Calculated properties

Crystal & Symmetry & System & Method & Lowest optical phonon at the zone centre (negative if imaginary) [cm⁻¹] \\
\hline
Nb4Ta3Mo2 & P-3m1 & - & HSE06 hybrid DFT & 74.45 \\
PbNa$_2$GeSe$_4$ & Cm & under biaxial strain of +2.25% in the (010) plane, other dimensions fixed & r2SCAN meta-GGA & 40.38 \\
Mn4GaAl & Cmmm & -3.6% biaxial strain in the (001) plane, other dimensions held & r2SCAN meta-GGA & 219.0 \\
AgLuSrSe$_3$ & Cmcm & - & MACE-MPA-0 (machine-learned potential) & 39.32 \\
H$_4$ZnO$_2$Br$_2$ & C2/m & - & DFT (PBEsol) & -102.5 \\
TaZrMoP3 & R3 & - & PET-OMAD-S (machine-learned potential) & 154.0 \\
ZnCu$_2$SiS$_4$ & Pc & - & r2SCAN meta-GGA & 69.85 \\
SrPt5 & P6/mmm & +2.4% biaxial strain in the (10-10) plane & HSEsol & 56.06 \\